Calculated properties

| compound | symmetry | system | functional | remark | result |
|---|---|---|---|---|---|
| an O dangling bond (backed by one Ge) with F in place of the O near the interface of GeO2 on Ge(001) | - | 5.0 Å into the amorphous GeO2 from interface 2 | HISS | one site in one model; not checked against measurements | passivation energy with atoms taken from or released to F₂ and O₂ molecules, EF at mid-gap of Ge (negative exothermic) -3.40 eV |
| a-InGaO (In:Ga = 3:1) | - | O atom (bonded to 4 In; 3.26 Å from the defect) at an O vacancy (charge 0; the missing O was bonded to 4 In; nearest metals In at 1.5 Å, In at 2.2 Å, In at 2.2 Å, In at 2.5 Å and In at 3.7 Å) | HSE06 on r²SCAN geometries | such values missed their lab check; a learned potential made the glass; the sign means little, as η is near 1 | NQCC C_Q for ¹⁷O -1.95 MHz |
| silicon nitride wet-etch step in which aqueous H₃O⁺ breaks the Si-N bond of the model cluster Si(NH₂)₃-NH₂ by acid hydrolysis | - | explicit solvation by 2 further H2O, 1 mol dm⁻³ etchant, by an associative mechanism | PBE0-D3(BJ)/SMD//B3LYP-D4 | this method missed its lab check | Gibbs free energy change from the separated reactants to the product complex at 25 °C -152.0 kJ/mol |
| interstitial H near the a-La₂O₃/a-SiO₂ interface | - | in amorphous La₂O₃, 3.0 Å away from interface 2, relaxed coordination 1 × La + 1 × O in charge state +1 and 3 × La in charge state -1 | HISS | one site in one model; one charge is only metastable; the H stays a proton, with its electrons on the stack's own atoms; not converged with the cell's size; its depth differs with its charge; the same calculation in HSE06 missed its lab check | E(+1/0) − EV, with EV of amorphous La₂O₃ 5.36 eV |
| a-InGaZnO₄ at a low density of 5.53 g/cm³ | - | In atom (neighbours O at 2.08, 2.09, 2.11, 2.12 and 2.30 Å; nearest metal Zn at 3.08 Å; 4.62 Å from the defect) at an O vacancy holding one H (charge 0; as H on metal; the missing O was bonded to 1 In, 1 Ga and 1 Zn; nearest metals Ga at 1.7 Å, Zn at 2.2 Å, In at 2.3 Å, Ga at 2.8 Å and Ga at 3.3 Å) | LAK on r²SCAN geometries | not checked against measurements; a learned potential made the glass; it may ionize in a larger cell; the isotropic part lacks core polarization; this form is never the stable one in HSE06 | isotropic hyperfine interaction with the indium-115 nucleus 144 MHz; principal value of A(¹¹⁵In) with the smallest magnitude 143 MHz; intermediate-magnitude principal value of the ¹¹⁵In hyperfine tensor 143 MHz; ¹¹⁵In hyperfine coupling tensor principal component (largest in magnitude) 145 MHz |
| F migration toward the Si-terminated (111) face of NiSi₂ from below | - | most weakly bound atom of a 9.8 atoms/nm² F adlayer (5 per cell), the rest remaining adsorbed, from its most stable site at a depth of 2.58–5.16 Å to its most stable subsurface site within 2.58 Å of the surface | r²SCAN+rVV10 on rescaled rev-vdW-DF2 geometries | not checked against measurements; a whole plane shifted sideways, so it may depend on the slab's size; not the effective barrier, as the route passes a lower minimum that would trap the atom | energy of the saddle point relative to the starting site, without zero-point energy 0.59 eV |
| dissociation of adsorbed Mo((CH₃)₃CN)2(N(CH₃)₂)2 into Mo((CH₃)₃CN)(N(CH₃)₂)2 and (CH₃)₃CN, both adsorbed, on molybdenum (321) precovered by 16.2 B atoms per square nanometre | - | periodic surface cell of 1.67 square nanometres | harmonic transition-state theory on RPBE//rev-vdW-DF2 | an adsorbed state may be short-lived; the barrier may be far too high, as the path may not begin at the reactant's lowest pose; the surface itself rearranges; only an estimate, as no saddle converged; may be too fast, as any rise to the separated fragments isn't counted | log₁₀ of the forward rate constant kf (s⁻¹) at 200 °C 1.5; log₁₀ of the forward rate constant kf (s⁻¹) at 300 °C 3.4; log₁₀ of the forward rate constant kf (s⁻¹) at 400 °C 4.8 |
| diffusion of the interstitial C along the coincidence interface of Al3Sc(111) with N-terminated wurtzite AlN(000-1) | - | coincidence-site match of 4:13 surface cells, θ = 13.9°, AlN strain 3.2%, 3.2% | r2SCAN meta-GGA | this method missed its lab check; an idealized interface | energy of the defect at the boundary minus that of the same defect in bulk Al₃Sc -1.32 eV |
| a Ga dangling bond (backed by three As) with added Cl near the interface of Al2O3 on In0.5Ga0.5As(110) | - | 1.1 Å into the In0.5Ga0.5As from interface 1, the upper (110) face of In0.5Ga0.5As against Al2O3 | HSE06 hybrid DFT | one site in one model; the site was built around H, so may be tight; a lower structure may be missing; the passivant also bonds to other atoms; not checked against measurements | Eb(Cl) at constant q = 0 (vs. free Cl atom, Eb > 0 means bound) 3.65 eV; chlorine binding energy referenced to the free atom (Fermi energy at the In₀.₅Ga₀.₅As valence-band maximum, positive if favourable) 2.63 eV; Cl binding energy relative to the gas-phase atom (positive when bound, EF midway between the VBM and CBM of In₀.₅Ga₀.₅As) 2.89 eV; binding energy relative to an isolated Cl atom with the Fermi level at the conduction band minimum of In₀.₅Ga₀.₅As (positive = bound) 3.15 eV |
| (100) facet of HfF₄ | - | ligand transfer F* + SiBr4 → Br* + SiFBr3, which hands Br to a top Hf atom (originally bonded to 6 F), in-plane supercell area: 1.52 nm2 | r²SCAN+rVV10 | the product has a lower form | bond length of the newly formed Br–Hf bond in the product state 2.48 Å |
| an antiparallel bilayer of CdI2-type ZnCl2 on GaS in AbbA CbA stacking | - | sites lettered from the bottom, anions in capitals, strained to a common lattice | rev-vdW-DF2 | not checked against measurements | VBM energy with the top-side vacuum level set to zero -6.352 eV; CBM energy referenced to the top-surface vacuum level -3.891 eV |
| bare β-Ga2O3(010) | - | Cl atom (in Cl4Ta; bonded to Ta) of reacted TaCl5 (split into Cl4Ta (on Ga and O) and Cl (on Ga)), coverage 0.73 per nm² | r²SCAN+rVV10 | the surface is metastable, as it has a lower form; other products may be lower | Cl–Ta bond length 2.34 Å; perpendicular height above the outermost heavy atom of the adsorbate-free substrate 3.9 Å |
| inverse spinel SnZn₂O₄ | P4₁22 | Bᵢ, chemical potentials referenced to the elemental phases | rev-vdW-DF2 with HSE06 band edges | a lower state may be missing; not checked against measurements | formation energy with the Fermi level at midgap -2.49 eV; thermodynamically stable charge state at EF = E_VBM + Eg/2 3 e |
| CH₃NC(CH₃)O* → CH₃CNCH₃* + O* on Cu(111) | - | - | harmonic transition-state theory on r²SCAN+rVV10//rev-vdW-DF2 | the same calculation in rev-vdW-DF2 missed its lab check on barriers | log₁₀ of the forward rate constant kf (s⁻¹) at 200 °C -6.0; log₁₀ of the forward rate constant kf (s⁻¹) at 300 °C -2.7; log₁₀ of the forward rate constant kf (s⁻¹) at 400 °C -0.5; log10 of the reverse rate constant in s⁻¹ at 300 °C, per site at unit coverages 6.5 |
| first transition state in the aqueous cleavage of the Si-O bond of SiF3-OTi(OH)3 (a cluster model of a silicate of Ti) by F⁻ | - | 3 further explicit waters, etchant at 1 mol/L, associative path; at this point: Si-F forms | ωB97M-V/SMD//B3LYP-D4 | - | Si-O Wiberg bond order (bond to the leaving group) 0.90; IAO partial charge of the central Si 2.05 e; leaving O atom charge (IAO) -0.98 e; Si-F Wiberg bond order (forming bond) 0.13 |
| α-quartz SiO₂ | - | (Kᵢ + Zr_{Si}) complex, in the q = +1 charge state | r2SCAN meta-GGA | - | q_Bader(O) for one atom 3.1 Å from the defect center -1.62 e; q_Bader(O) for one atom 3.3 Å from the defect center -1.62 e; q_Bader(Si) for one atom 3.5 Å from the defect center 3.23 e; q_Bader(O) for one atom 3.6 Å from the defect center -1.43 e; q_Bader(Si) for one atom 3.6 Å from the defect center 3.23 e; q_Bader(O) for one atom 3.7 Å from the defect center -1.62 e |